Zn₅Hg₃SSe₇ [Pm], neutral zinc monovacancy (site 4 of 5), 32-atom simulation cell, with respect to the elemental phases by PBEsol → formation energy 2.83 eV
AlHf₂N MAX phase [P6₃/mmc], neutral interstitial nitrogen, 32-atom simulation cell, with respect to the elemental phases by r²SCAN+SOC (remark: doubtful: it includes the strain energy of another functional's geometry) → formation energy -0.66 eV
rock-salt strontium sulphide [Fm3̄m], neutral interstitial hydrogen, 32-atom simulation cell, S-rich chemical potentials by MACE-MPA-0 (machine-learned potential) → formation energy 0.96 eV
La2Zn5Al3 [P-4m2], neutral Al vacancy (4-fold site), 40-atom cell, from the pure elements by SOGGA (remark: doubtful: it includes the strain energy of another functional's geometry) → formation energy 1.51 eV
PdV₂ [Fd3̄m], neutral interstitial hydrogen, 24-atom simulation cell, V-rich chemical potentials by N12 (remark: doubtful: it includes the strain energy of another functional's geometry) → formation energy 0.13 eV
VCrCsCl₆ [P312], neutral chlorine monovacancy, 27-atom simulation cell, with respect to the elemental phases by r2SCAN → formation energy 2.89 eV
Ge₃Si₄ [I4̄m2], neutral germanium monovacancy (site 4 of 4), 28-atom simulation cell, Ge-rich chemical potentials by PET-OMat-S (machine-learned potential) → formation energy 3.16 eV
SnAlS₂ [R3̄m], neutral aluminum monovacancy, 28-atom simulation cell, with respect to the elemental phases by LDA (remark: doubtful: it includes the strain energy of another functional's geometry) → formation energy 3.89 eV
Al2TaNbO8 [Cm], neutral O vacancy (site 7 of 8), 36-atom cell, from the pure elements by r²SCAN+rVV10 (remark: doubtful: it includes the strain energy of another functional's geometry) → formation energy 7.11 eV
SnSr₄O₆ [R3̄c], neutral interstitial hydrogen, 44-atom simulation cell, with respect to the elemental phases by r²SCAN+rVV10 (remark: doubtful: it includes the strain energy of another functional's geometry) → formation energy 1.98 eV
FeNb₆As₂ [P31m], neutral arsenic monovacancy, 27-atom simulation cell, with respect to the elemental phases by AM05 (remark: doubtful: it includes the strain energy of another functional's geometry) → formation energy 3.74 eV
Co₄NbTa [P6̄m2], neutral niobium monovacancy, 36-atom simulation cell, with respect to the elemental phases by PBEsol → formation energy 2.51 eV
Sn₂Si₄C₃Ge₃ [Pm], neutral silicon monovacancy (site 3 of 4), 24-atom simulation cell, with respect to the elemental phases by PET-MAD-S 1.6 (machine-learned potential) → formation energy 0.00 eV
ZnCd₄S₄Se [Cm], neutral cadmium monovacancy (site 3 of 4), 30-atom simulation cell, with respect to the elemental phases by r²SCAN+D4 (remark: doubtful) → formation energy 4.43 eV
Zn₄Ba₃Ge₂ [C2/m], neutral interstitial boron, 27-atom simulation cell, with respect to the elemental phases by PET-OMAD-S (machine-learned potential) → formation energy 1.97 eV
TiZr₂Hf₂N₅ [I4mm], neutral zirconium on the hafnium site (site 1 of 2), 50-atom simulation cell, with respect to the elemental phases by PBEsol → formation energy -0.12 eV
HfBiCuS₄ [Imma], neutral hafnium on the bismuth site, 28-atom simulation cell, with respect to the elemental phases by HSE06 (remark: doubtful: it includes the strain energy of another functional's geometry) → formation energy -3.58 eV
Ba4PBiO [I4mm], neutral P vacancy, 35-atom cell, from the pure elements by vdW-DF (remark: doubtful: it includes the strain energy of another functional's geometry) → formation energy 4.77 eV
Si5Ge4Sn [Cm], neutral Sn-on-Ge antisite (next to 2 Ge, 1 Si and 1 Sn), 30-atom cell, from the pure elements by r²SCAN+rVV10 → formation energy 0.37 eV
ZnHgSSe [Cm], neutral sulfur on the selenium site (site 3 of 3), 48-atom simulation cell, with respect to the elemental phases by vdW-DF (remark: doubtful: it includes the strain energy of another functional's geometry) → formation energy -0.61 eV
Ta₂Ba₃NaO₉ [P3̄m1], neutral sodium on the barium site (site 1 of 2), 30-atom simulation cell, with respect to the elemental phases by PBEsol → formation energy 5.18 eV
Sc2RhIn8 [P4/mmm], neutral In vacancy (site 1 of 3), 33-atom cell, from the pure elements by HSE06 (remark: doubtful: it includes the strain energy of another functional's geometry) → formation energy 0.59 eV
CdS [P1], neutral S vacancy (site 2 of 6), 36-atom cell, Cd-rich by PBEsol → formation energy 1.49 eV
SnCuBaSb [P2₁/m], neutral barium monovacancy, 32-atom simulation cell, with respect to the elemental phases by PET-OMat-S (machine-learned potential) → formation energy 3.02 eV
GaSrSi [I4₁md], neutral interstitial carbon, 30-atom simulation cell, with respect to the elemental phases by PBEsol → formation energy 2.06 eV
FeK₂GeTe₄ [I4̄2m], neutral iron monovacancy, 32-atom simulation cell, with respect to the elemental phases by HSE06 (remark: doubtful: it includes the strain energy of another functional's geometry) → formation energy 0.99 eV
YLa₅Sb₆ [C2/m], neutral interstitial copper, 36-atom simulation cell, with respect to the elemental phases by r²SCAN+SOC (remark: doubtful: it includes the strain energy of another functional's geometry) → formation energy 0.21 eV
VHf₂S₃Se₃ [P1], neutral hafnium monovacancy (next to 3 S and 3 Se), 36-atom simulation cell, with respect to the elemental phases by HSE06+D3(BJ) (remark: doubtful: it includes the strain energy of another functional's geometry) → formation energy 8.94 eV
Hf3Ge [P1], neutral Hf interstitial, 32-atom cell, Ge-rich by vdW-DF2 (remark: doubtful: it includes the strain energy of another functional's geometry) → formation energy 5.51 eV
Zn₇S₅Te₂ [Cm], neutral zinc monovacancy (site 3 of 7), 28-atom simulation cell, with respect to the elemental phases by HSE06 (remark: doubtful: it includes the strain energy of another functional's geometry) → formation energy 3.66 eV
Si₄GeSn₃ [Pmm2], neutral silicon monovacancy (site 3 of 3), 32-atom simulation cell, with respect to the elemental phases by optB88-vdW (remark: doubtful: it includes the strain energy of another functional's geometry) → formation energy 1.06 eV
ZnCd₇S₈ [Imm2], neutral cadmium monovacancy (site 3 of 4), 32-atom simulation cell, with respect to the elemental phases by r²SCAN+SOC (remark: doubtful: it includes the strain energy of another functional's geometry) → formation energy 3.22 eV